Simulation summary

Formula	Space group	System	Method	Result
monoclinic ordered NiSe<sub>1.5</sub>S<sub>0.5</sub>	C2/m	+1.5% biaxial strain in the (010) plane	r²SCAN+D3(BJ)	N(E) within ~0.4 eV of E<sub>F</sub> 0.448 states/eV per atom; ΔE vs. the undeformed cell 2.831 meV per atom; average in-plane normal stress (+ tensile, − compressive) 1.828 GPa
triclinic PdTe<sub>6</sub>Br<sub>2</sub>	P-1	-	rev-vdW-DF2	formation energy from the elements -0.2 eV/atom